DFT results

formula	symmetry	functional	formation energy from the elements [eV atom⁻¹]
CsNaH2O2	#6	PBE+D3	-1.4
L12 PtFe3	#221	PET-OMat-S (machine-learned potential)	-0.1